Y3CoO (P4/mbm) / PET-OMat-S (machine-learned potential) / arithmetic mean of the Voigt and Reuss shear moduli: 42.07 GPa / VRH Young's modulus: 105.9 GPa / elastic constant C11: 135.1 GPa / elastic constant C12: 32.34 GPa / elastic constant C13: 50.94 GPa / elastic constant C33: 119.2 GPa